When HfO₂-La₂O₃-Al₂O₃-ZrO₂ glass (20.1 mol% La₂O₃, 15.6 mol% ZrO₂ and 9.7 mol% Al₂O₃, balance HfO₂) is calculated with r²SCAN+rVV10 (remark: a learned potential made the glass), the density is 7.139 g/cm³, the Young's modulus is 118 GPa, the mean coordination of the cations is 6.29, the mean bond length is 2.222 Å and the formation energy is -3.69 eV/atom.

We ran DFT-r2SCAN on Si₀.₅₃N₀.₄₇ glass (mass density 2.685 g cm⁻³) (remark: a learned potential made the glass) and found that its static dielectric constant is 10.4.